iron zinc germanide (Fe6ZnGe) (P2/m); PBE; volume: 12.3 Å³/atom